Simulation summary

According to r2SCAN, an O atom (bonded to 1 In and 2 Ga; 1.71 Å from the defect) at interstitial H (charge +1; as a hydroxyl; nearest metals Zn at 2.4 Å, Zn at 2.4 Å, In at 2.5 Å, Ga at 2.6 Å and Ga at 2.9 Å) in a-InGaZnO$_{4}$ obtained at a quenching rate of 3 K ps⁻¹ (remark: not checked against measurements; a learned potential made the glass; includes a lasting rearrangement of the glass; without the cell's charged background, about 0.2 eV higher per unit of positive charge; with the core hole its sign may differ) has an initial-state O 1s core-level shift (CLS) from the mean O binding energy in the defect-free film of -0.08 eV and a change in the atom's initial-state O 1s binding energy on introducing the defect of 0.33 eV.